Computed values

LaZrPd₂Sb₂ (P-3m1, No. 164) by PBEsol (remark: without LO-TO splitting) => highest phonon wavenumber at q = 0 (without LO–TO splitting) 183 cm^-1
LiTiNO (Pmmn, No. 59), neutral missing O atom (V_O), 32 atoms/cell by r²SCAN+rVV10 (remark: doubtful: the moment doesn't fit the electron count, so bands are partly filled on this k-mesh) => calculated largest energy gap near the Fermi level 1.006 eV, calculated energy of the lowest unoccupied state relative to the highest occupied state 0.000 eV
Sn₃Si₅ (Pm, No. 6), neutral missing Si atom (V_Si) (site 5 of 5), 32 atoms/cell by r2SCAN => mean outward NN displacement Δr around the defect -0.590 angstrom, greatest distance moved by any host atom 2.247 angstrom
Pd₆SnSb₂ (P-62m, No. 189), neutral Sb antisite on the Pd site (Sb_Pd) (12-fold site), 27 atoms/cell by v2-sregTM => electronic DOS in a window of about ±0.4 eV centered on the Fermi energy 0.394 states/eV per atom
EuMo6Se8 (R-3), neutral Se vacancy (3-fold site), 30-atom cell, from the pure elements by PET-OMat-S (machine-learned potential) => ΔEf 2.47 eV
HfTa₂C₂ (Immm, No. 71), (010)-oriented surface, t_film = 4.3 Å by PBEsol => work function φ 3.80 eV
Ca₈CuNi₃ (Pm, No. 6) by PET-OMat-S (machine-learned potential) => formation energy from the elements -0.13 eV atom⁻¹
Ti2NiPd3Si2Ge2 (C2) by r2SCAN => average distance from Ni to its 8 nearest neighbors 2.527 angstrom, average distance from Pd to its 8 nearest neighbors 2.582 angstrom
In₂Ga₂SnO₈ (P-1, No. 2), Pb-on-In substitution (Pb_In), 1 in every 4 substituted by r2SCAN => calculated largest energy gap near the Fermi level 1.019 eV, calculated energy of the lowest unoccupied state relative to the highest occupied state 0.000 eV
Ge₄S₂SeTe (P2₁/m, No. 11), (010)-oriented surface, t_film = 3.9 Å by HSE06 => ionization energy 5.12 eV
Cs₃KS₂ (P-4m2, No. 115), neutral Cs antisite on the K site (Cs_K), 24 atoms/cell by evGW0@r²SCAN => calculated largest energy gap near the Fermi level 3.380 eV, calculated energy of the lowest unoccupied state relative to the highest occupied state 3.380 eV
Ru₄Rh₅ (I4/mmm, No. 139), (100)-oriented surface, t_film = 8.0 Å by r²SCAN+rVV10 => electronic DOS in a window of about ±0.2 eV centered on the Fermi energy 1.211 states/eV per atom